Calculated properties

rVV10+SOC predicts that Cl1 S1 V1 (space group C2/m, #12) has a magnetic moment of 0.15 μB per atom.